Simulation summary

| Compound | Case | Functional | Remark | log₁₀ of uptake rate on TaN(100) over SiO2 (lower limit, 150 °C) | Upper limit of lg(R_TaN(100)/R_SiO2) at T = 150 °C |
|---|---|---|---|---|---|
| bare cubic TaN(100), distorted versus amorphous SiO2 with 4.1 OH per nm² | initial uptake of dichlorobis(cyclopentadienyl)hafnium with no inhibitor, precursor gas at 10 Pa | transition-state theory on r2SCAN+rVV10 (no better than guessing on published processes) | this method missed its lab check on sticking probabilities; first steps on ideal surfaces, not a film's selectivity; one patch of a glass that a learned potential made; the limits are for a further step that takes 1 s or no time; the reference surface relaxed to a lower form; the slab has a lower form; this approach missed its lab check on selectivity; uptake on SiO2 may be too low; uptake on TaN(100) may be too high | 0.0 | 2.0 |